Ba2CaPbTi4O12 [I4mm] by r2SCANh (remark: doubtful: it includes the strain energy of another functional's geometry) → excess enthalpy over a mechanical mixture of P4mm BaPbTi2O6 and P4mm BaCaTi2O6 1.959 meV/atom